crystal & case & theory & remark & result \\
\hline
α-cristobalite SiO$_2$(101) with a single-silanol density of 4.9 nm⁻² & band of the bend of CH bonded to two C and Ru (the 2nd highest in wavenumber of 5 such; one mode per cell) at the reacting site before the step O-Ru(C5H5)* + H2O + H2O → O-Ru(OH)* + CpH + H2O (earlier: RuCp2 binds at O-H and loses Cp as CpH), slab model with a cell area of 1.6 nm² & PBEsol & not checked against measurements; rough, from few k-points & total in-plane IR intensity per cell (both components added) 0.1 km/mol \\
Si$_3$N$_4$(0001) (β phase, clean surface) & band of the antisymmetric C-H stretch of CH3 bonded to Si (the lower in wavenumber of 2 such; one mode per cell) at the reacting site after the step SiMe3(NMe2) → SiMe3* + NMe2*, slab model with a cell area of 1.5 nm² & PBEsol & not checked against measurements; the product may have lower forms & out-of-plane IR intensity per cell 3.0 km/mol \\
otherwise H-terminated Si(001)-2×1 & band of the Si-O stretch of OH bonded to Si (mixed with the bend of OH bonded to Si; motion of the slab's own bonds; the higher in wavenumber of 2 such; one mode per cell) at the reacting site after the step H2O(g) → OH* + H* (at the two atoms of one dimer (bare Si and bare Ge)), slab model with a cell area of 2.4 nm² & PBEsol & not checked against measurements; the product may have lower forms & out-of-plane IR intensity per cell 0.0 km/mol \\
a-InGaZnO$_4$ (6.9 OH/nm²) & band of the Al-O stretch of O bonded to Al, Ga and In (mixed with the Ga-O stretch of O bonded to Al, Ga and In; the higher in wavenumber of 2 such; one mode per cell) at the reacting site after the step O-H* + O-AlMe2* → (O)2AlMe* + CH4 (earlier: AlMe3 monomer binds at O-H and loses Me as CH4), slab model with a cell area of 1.2 nm² & r2SCAN+rVV10 & not checked against measurements; one small patch, and a learned potential made the glass; noisy force constants; the product may have lower forms & out-of-plane IR intensity per cell 45 km/mol \\